MgZn5O6 (Cm, #8) | PBE0 | calculated widest gap in the density of states around EF: 3.596 eV | calculated gap between the highest occupied and lowest unoccupied levels: 3.596 eV